First-principles data

Compound & Case & Method & Remark & Result \\
\hline
bare rutile TiO$_2$(110) & ordered monolayer of the amine C18H39N (R-NH2 → RNH2*, R = octadecyl), coverage 2.61 molecules nm⁻², 1 per surface cell & r2SCAN+rVV10 on rev-vdW-DF2 geometries & this kind of calculation missed its lab check; sensitive to the slab's thickness; such changes were mostly too negative & coating-induced vacuum level shift without band bending -1.88 eV \\
pristine (111) facet of Al & ordered monolayer of the thiol C2H6S (R-SH → RS* + ½ H2, R = ethyl), coverage 4.15 molecules nm⁻², 2 per surface cell & BEEF-vdW on rev-vdW-DF2 geometries & this kind of calculation missed its lab check; such changes were mostly too negative; a thicker slab binds a little more weakly & ΔWF upon coating -0.85 eV \\
pristine (111) facet of Ir & ordered monolayer of the carboxylic acid C7HF5O2 (R-COOH → RCOO* + ½ H2, R = pentafluorophenyl), coverage 2.62 molecules nm⁻², 1 per surface cell & BEEF-vdW on rev-vdW-DF2 geometries & this kind of calculation missed its lab check; such changes were mostly too negative & ΔWF upon coating -0.30 eV \\
bare NiAl(110) & ordered monolayer of the phosphonic acid C11H23O3P (R-PO(OH)2 → RPO3H* + ½ H2, R = undec-10-enyl), 4.33 molecules per nm², 1 per cell & optB88-vdW on rev-vdW-DF2 geometries & this kind of calculation missed its lab check; such changes were mostly too negative; noisy by about 0.05 eV & ΔWF upon coating -1.60 eV \\
pristine (0001) facet of Re & ordered monolayer of the phosphonic acid C10H6F17O3P (R-PO(OH)2 → RPO3H* + ½ H2, R = 1H,1H,2H,2H-perfluorodecyl), coverage 2.54 molecules nm⁻², 1 per surface cell & r2SCAN+rVV10 on rev-vdW-DF2 geometries & this kind of calculation missed its lab check; such changes were mostly too negative & ΔWF upon coating -0.53 eV \\
bare AlN(10-10) & ordered monolayer of the thiol C10H5F17S (R-SH → RS* + H*, R = 1H,1H,2H,2H-perfluorodecyl, H* on a surface anion), 3.24 molecules per nm², 1 per cell & optB88-vdW on rev-vdW-DF2 geometries & this kind of calculation missed its lab check; such changes were mostly too negative & coating-induced vacuum level shift without band bending 0.66 eV \\
pristine (111) facet of Ag & ordered monolayer of the amine C12H27N (R-NH2 → RNH2*, R = dodecyl), coverage 3.97 molecules nm⁻², 2 per surface cell & optB88-vdW on rev-vdW-DF2 geometries & this kind of calculation missed its lab check; such changes were mostly too negative; noisy by about 0.05 eV & ΔWF upon coating -2.15 eV \\
pristine (111) facet of Au & ordered monolayer of the carboxylic acid C3H6O2 (R-COOH → RCOO* + ½ H2, R = ethyl), coverage 5.49 molecules nm⁻², 2 per surface cell & optB88-vdW on rev-vdW-DF2 geometries & this kind of calculation missed its lab check; such changes were mostly too negative; noisy by about 0.05 eV; without the herringbone reconstruction & ΔWF upon coating -0.82 eV \\